vdW-DF3-opt2 run on tetragonal MgPt₂Al in I4/mmm (remark: doubtful: it includes the strain energy of another functional's geometry) finished: ΔHf = -0.93 eV atom⁻¹
LAK run on rhombohedral Zr₂VCu₃ in R3̄m (remark: doubtful: it includes the strain energy of another functional's geometry) finished: ΔHf = -0.04 eV atom⁻¹
r2SCAN run on orthorhombic Ba₈Te₂SeSI₄ in Immm finished: ΔHf = -1.95 eV atom⁻¹
LDA run on monoclinic LaRhGe in C2/m (remark: doubtful: it includes the strain energy of another functional's geometry) finished: ΔHf = -0.85 eV atom⁻¹
r2SCAN+rVV10 run on Ni2Se3S in C2/m (remark: doubtful: it includes the strain energy of another functional's geometry) finished: ΔHf = -0.36 eV atom⁻¹
r2SCAN run on monoclinic Mo₂Co₂IrSi₄ in Cm finished: ΔHf = -0.32 eV atom⁻¹
PET-OMAD-S (machine-learned potential) run on monoclinic ordered ZrSe₁.₅Te₀.₅ in Cc, 2D form, 1 ML (remark: doubtful: it includes the strain energy of another functional's geometry) finished: ΔHf = -1.20 eV atom⁻¹
rev-vdW-DF2 run on monoclinic SrGe₂IBr₅ in Cm finished: ΔHf = -1.28 eV atom⁻¹
LAK run on tetragonal MgYPd₅P₂ in P4/mmm finished: ΔHf = -0.80 eV atom⁻¹
LDA run on tetragonal Ti₂Co₂Cu in P4/mbm finished: ΔHf = -0.31 eV atom⁻¹
HSE06 run on BaMg3 in Fm-3m (remark: doubtful: it includes the strain energy of another functional's geometry) finished: ΔHf = -0.03 eV atom⁻¹
r2SCAN+SOC run on HfZr2Zn3 in P4/mmm (remark: doubtful: it includes the strain energy of another functional's geometry) finished: ΔHf = -0.30 eV atom⁻¹
SevenNet-0 (machine-learned potential) run on tetragonal Fe₃Pt₂Ni₅ in P4/mmm finished: ΔHf = 0.04 eV atom⁻¹
PET-OMat-S (machine-learned potential) run on orthorhombic ordered Ba₀.₅Sr₀.₅NiPb₃ in Amm2 finished: ΔHf = -0.25 eV atom⁻¹
r2SCAN+SOC run on orthorhombic ScGe₃ in Cmcm (remark: doubtful: it includes the strain energy of another functional's geometry) finished: ΔHf = -0.39 eV atom⁻¹
PET-OMat-S (machine-learned potential) run on hexagonal Zr₆AlGaP in P6̄ finished: ΔHf = -0.66 eV atom⁻¹
optB88-vdW run on trigonal Nb₂CSTe in P3m1 (remark: doubtful: it includes the strain energy of another functional's geometry) finished: ΔHf = -0.82 eV atom⁻¹
r2SCAN run on tetragonal Rh₃Sn in I4/mmm finished: ΔHf = -0.26 eV atom⁻¹
PBEsol run on ZrAuZn2 in Fm-3m finished: ΔHf = -0.34 eV atom⁻¹
optB88-vdW run on cubic HfIrSn in F4̄3m (remark: doubtful: it includes the strain energy of another functional's geometry) finished: ΔHf = -0.65 eV atom⁻¹
BEEF-vdW run on η-AuSn₄ in Ccce (remark: doubtful: it includes the strain energy of another functional's geometry) finished: ΔHf = -0.01 eV atom⁻¹ [lab value: AuSn4 (η, Aea2): formation enthalpy -38.7 kJ/mol (273 K)]
SevenNet-0 (machine-learned potential) run on monoclinic KEuPdO₃ in C2/m finished: ΔHf = -1.72 eV atom⁻¹
PBEsol run on monoclinic Sc₅Sb₂P₂Se in C2/m finished: ΔHf = -1.32 eV atom⁻¹
HSE06 run on Pb2GeO4 in Fddd finished: ΔHf = -1.35 eV atom⁻¹